crystal & space group & method & result \\
\hline
Al2HgSe2 & C2/m & PET-MAD-S 1.6 (machine-learned potential) & shear modulus (VRH average) 10.49 GPa; modulus of elasticity (Hill average) 26.39 GPa; Voigt-Reuss-Hill Poisson ratio ν_VRH 0.257; isotropic aggregate VP 2.563 km s⁻¹; transverse elastic wave velocity in the polycrystal 1.466 km s⁻¹; ΘD (elastic) 159.6 K \\
Au2MgY & P4/mmm & DFT (PBEsol) & shear modulus (VRH average) 32.88 GPa; modulus of elasticity (Hill average) 87.84 GPa; C11 115.2 GPa; C12 65.34 GPa; C13 79.31 GPa; C33 131.3 GPa \\